Simulation summary

NbSnBi in Cc was studied in LDA, where its density of states within about 0.4 eV of the Fermi level equals 0.464 states/eV per atom.
Zn6SnSe7 in I4/mmm was studied in GGA-PBE, where its density of states within about 0.4 eV of the Fermi level equals 0.157 states/eV per atom.
WNb3Se7Te in P3m1 was studied in GFN1-xTB (tight binding), where its density of states within about 0.4 eV of the Fermi level equals 0.843 states/eV per atom.
Within GGA-PBE, NiGe in Pnma (in the PtGe lattice) is found to have a density of states within about 0.4 eV of the Fermi level of 0.497 states/eV per atom.
Within RPBE, Li3FeN2 in Ibam (+3.6% shear strain between [001] and [100]) is found to have a density of states within about 0.4 eV of the Fermi level of 0.351 states/eV per atom, a spin polarisation near the Fermi level of -39.79 % and a largest spin moment on one atom of 0.829 μB.
TaWMo2Ge4Si4 in Imm2 was studied in GGA-PBE, where its density of states within about 0.4 eV of the Fermi level equals 0.296 states/eV per atom.
NbZrSi2O8 in I-4 was studied in GGA-PBE (remark: doubtful), where its density of states within about 0.4 eV of the Fermi level equals 0.242 states/eV per atom.
Within GGA-PBEsol, Hf3NbO8 in Cmmm (remark: doubtful) is found to have a density of states within about 0.4 eV of the Fermi level of 0.336 states/eV per atom.